| crystal | space group | system | method | defect formation energy [eV] |
|---|---|---|---|---|
| GeSb2Se4 | R-3m | neutral Va_{Ge}, 28-atom host supercell, chemical potentials taken from the elemental phases | DFT-PBEsol | 1.05 |
| CaCuF4 | I4/mcm | neutral Ca-on-Cu antisite, 24-atom cell, from the pure elements | DFT-PBE | -6.40 |